Computed values

crystal  space group  system  method  remark  E_form [eV/atom]
BiLu₂N  P4/nmm  -  r2SCAN+SOC  -  -1.4
TlCaSbBr6  P312  -  PET-OMAD-S (machine-learned potential)  -  -1.3
Sc3HfAg4  I4/mmm  I4/mmm order with 42% unlike pairs  GGA-PBEsol  -  -0.2
HfMnRhGe  F-43m  -  RPA@r2SCAN  -  -0.5
La₄Ag₂InGa intermetallic  R3̄m  -  PET-OMat-S (machine-learned potential)  -  -0.4
zirconium nitride (Zr₄N)  Cmce  -  LDA  doubtful: it includes the strain energy of another functional's geometry  -1.0
Pb3Be2S5  I4/mmm  -  PBEsol+SOC  doubtful: it includes the strain energy of another functional's geometry  -0.3
zirconium iridium silicide (ZrIrSi)  P6̄2m  -  r²SCAN  -  -1.2
lead tin mercury sulfide (Pb₂Sn₂HgS₅)  R3m  -  GGA-PBEsol  -  -0.4
Ag6Si  P4/mmm  -  LDA  -  0.1
TaWCo₃Ni₃ intermetallic  Amm2  -  HSE  -  0.2
Cu3Ga3SiSe8  P-4  -  r²SCAN  -  -0.6